Computed values

Task: estimate the GFN1-xTB (tight binding) result for GeSi5N8 in I-4.
Answer: me* 0.93 m0